[r2SCAN] am-InGaZnO₄, O atom (bonded to 1 In, 1 Ga and 2 Zn; 1.84 Å from the defect) at interstitial H (charge +1; as a hydroxyl; nearest metals Zn at 2.2 Å, Ga at 2.3 Å, In at 2.4 Å, In at 2.6 Å and Zn at 2.7 Å) (remark: not checked against measurements; a learned potential made the glass; without the cell's charged background, about 0.2 eV higher per unit of positive charge; with the core hole its sign may differ): ΔEB(O 1s, initial state) with respect to the pristine-film O average = 0.16 eV, initial-state ΔBE(O 1s) vs. the same atom without the defect = 0.21 eV